- amorphous Si3N4 film surface with NH2 and NH site densities of 4.3 and 4.3 nm⁻², respectively, reaction N-H* + Hf(OiPr)4 → N-Hf(OiPr)3* + iPrOH (Hf(OiPr)4 = tetraisopropoxohafnium) at a full inhibitor layer of acetylacetone (enol) (bound by Hacac + NH2* → C5H7O2* + NH3; 3.4 per nm²), less one molecule per cell,, 1.16 nm² cell: optB88-vdW//r2SCAN+rVV10 (remark: not checked against measurements; its edge-sharing tetrahedra may be unusually reactive; one patch of a glass that a learned potential made; the slab has a lower form) ΔE, separated reactants → separated products 0.84 eV
- decomposition of surface-bound CH3CHC to surface-bound CH2CHC and hydrogen adatom on Rh(111): harmonic transition-state theory on optB88-vdW//rev-vdW-DF2 (remark: the same calculation in rev-vdW-DF2 missed its lab check on barriers) log10(k_1/s⁻¹), forward step, T = 200 °C 5.3, log10(k_1/s⁻¹), forward step, T = 300 °C 6.6, log10(k_1/s⁻¹), forward step, T = 400 °C 7.5, base-10 logarithm of the per-site reverse rate constant in s⁻¹ at 300 °C and unit coverages 7.4